Computed values

HSE run on Si dangling bond (backed by two Si and one O) with added Br near the interface of SiO2 on Si0.75Ge0.25(001) strained to Si, 0.8 Å deep in Si0.75Ge0.25, measured from interface 2 (remark: one site in one model; shallow levels aren't counted; a lower structure may be missing) finished: defect charge q stable over the whole Si0.75Ge0.25 bandgap = 0.00 e